Simulation summary

ScAg3As2O8 (C2/m), +2.4% biaxial strain in the (100) plane, other dimensions held | MS2 | computed band-gap energy: 1.13 eV
MgCd3Se3Te (P3m1) | DFT (LDA) (remark: doubtful: the gap is so narrow that the bands may be crossed or inverted) | computed band-gap energy: 0.10 eV